Calculated properties

| crystal | space group | method | result |
|---|---|---|---|
| Ti$_{2}$Eu$_{2}$BaO$_{7}$ | I4/mmm | r2SCAN shifted to the HSE06 gap | static index of refraction (electronic only) 3.60; high-frequency dielectric constant ε$_{∞}$ 13.0; refractive index n (λ = 589 nm) 1.45; long-wavelength birefringence 0.629; birefringence (λ = 589 nm) 0.581; E$_{onset}$ (direct absorption, α = 1/μm) 0.78 eV |
| inverse spinel Mg2SnO4 | Imma | r2SCAN shifted to the HSE06 gap | static index of refraction (electronic only) 1.77; high-frequency dielectric constant ε$_{∞}$ 3.12; refractive index n (λ = 589 nm) 1.79; long-wavelength birefringence 0.039; birefringence (λ = 589 nm) 0.041; V-number 44 |
| BaYCuSeS2 | Cmcm | r2SCAN shifted to the HSE06 gap | static index of refraction (electronic only) 2.43; high-frequency dielectric constant ε$_{∞}$ 5.90; refractive index n (λ = 589 nm) 2.59; long-wavelength birefringence 0.077; birefringence (λ = 589 nm) 0.091; E$_{onset}$ (direct absorption, α = 1/μm) 2.66 eV |
| PbRbCl$_{3}$ | R$\bar{3}$ | r2SCAN shifted to the HSE06 gap + spin-orbit coupling | static index of refraction (electronic only) 1.79; high-frequency dielectric constant ε$_{∞}$ 3.21; refractive index n (λ = 589 nm) 1.85; long-wavelength birefringence 0.020; birefringence (λ = 589 nm) 0.024; V-number 20 |